According to r2SCAN, a Zn atom (bonded to 4 O; 2.81 Å from the defect) at interstitial H (charge -1; as a hydroxyl; nearest metals In at 2.5 Å, Zn at 2.6 Å, In at 2.6 Å, Ga at 2.8 Å and Zn at 2.8 Å) in a-InGaZnO4 obtained at a quenching rate of 3 K ps⁻¹ (remark: such values missed their lab check; a learned potential made the glass; it may ionize in a larger cell; metals trap two of the electrons, and in HSE06 such forms are almost never as stable as charge +1) has a ⁶⁷Zn NMR quadrupolar coupling parameter C_Q of 16.1 MHz and a ηQ of 0.77.